orthorhombic Y₃ZnS₂ (Immm) by r2SCAN meta-GGA → absorption of a small sphere in water (400 to 700 nm) 25 μm²/μm³, absorption of a small sphere in water (700 to 1350 nm) 7.9 μm²/μm³
tetragonal Sc₅MgPd₄ (P4/mmm) by r2SCAN meta-GGA → absorption of a small sphere in water (400 to 700 nm) 31 μm²/μm³, absorption of a small sphere in water (700 to 1350 nm) 7.4 μm²/μm³
hexagonal Sc₈IrGa₃ (P6₃mc) by r2SCAN meta-GGA → absorption of a small sphere in water (400 to 700 nm) 16 μm²/μm³, absorption of a small sphere in water (700 to 1350 nm) 4.3 μm²/μm³
Ti5GaAl2 (I4/mmm) by r2SCAN meta-GGA → absorption of a small sphere in water (400 to 700 nm) 15 μm²/μm³, absorption of a small sphere in water (700 to 1350 nm) 4.8 μm²/μm³
rhombohedral PdAlO₂ (R3̄m) by r2SCAN meta-GGA → absorption of a small sphere in water (400 to 700 nm) 31 μm²/μm³, absorption of a small sphere in water (700 to 1350 nm) 12 μm²/μm³
monoclinic Y₄PtTeS₂ (P2/m) by r2SCAN meta-GGA → absorption of a small sphere in water (400 to 700 nm) 19 μm²/μm³, absorption of a small sphere in water (700 to 1350 nm) 13 μm²/μm³
tetragonal Ba₂CuIn₇ (P4̄m2) by r2SCAN meta-GGA → absorption of a small sphere in water (400 to 700 nm) 14 μm²/μm³, absorption of a small sphere in water (700 to 1350 nm) 5.5 μm²/μm³
tetragonal EuLuPd₂ (P4/mmm) by r2SCAN meta-GGA → absorption of a small sphere in water (400 to 700 nm) 30 μm²/μm³, absorption of a small sphere in water (700 to 1350 nm) 6.2 μm²/μm³
tetragonal CaIrSb₂ (P4/nmm) by r2SCAN meta-GGA → absorption of a small sphere in water (400 to 700 nm) 22 μm²/μm³, absorption of a small sphere in water (700 to 1350 nm) 5.5 μm²/μm³
tetragonal SrIrGe (P4/nmm) by r²SCAN+rVV10 → absorption of a small sphere in water (400 to 700 nm) 20 μm²/μm³, absorption of a small sphere in water (700 to 1350 nm) 9.1 μm²/μm³
hexagonal Ba₃HfIr₂O₉ (P6₃/mmc) by r2SCAN meta-GGA → absorption of a small sphere in water (400 to 700 nm) 5.8 μm²/μm³, absorption of a small sphere in water (700 to 1350 nm) 2.8 μm²/μm³
monoclinic Hf₄AuSb (C2/m) by r2SCAN meta-GGA → absorption of a small sphere in water (400 to 700 nm) 13 μm²/μm³, absorption of a small sphere in water (700 to 1350 nm) 4.6 μm²/μm³